We ran HISS on CdZnTe2 in Pmm2 and found that its V/N is 31.5 Å³ per atom.
When Sc2ZrZn3 in P4/mmm is calculated with LDA, the V/N is 17.3 Å³ per atom.
We ran r²SCAN on SnGe5Si2 in Cmm2 ((001) biaxial strain, ε = +4.5%) and found that its V/N is 24.8 Å³ per atom.
When Al2BiPTe4 in P2/m is calculated with BEEF-vdW, the V/N is 27.8 Å³ per atom.
When MgZn5S3Se3 in P3m1 is calculated with PET-OMat-S (machine-learned potential), the V/N is 22.4 Å³ per atom.
We ran GGA-PBEsol on CuAgCdSnS4 in I-4 and found that its V/N is 22.2 Å³ per atom.
We ran r2SCAN+SOC on ZrRuAl in Cmcm and found that its V/N is 17.1 Å³ per atom.
When CaMgIn in P4/nmm is calculated with GGA-PBEsol, the V/N is 27.2 Å³ per atom.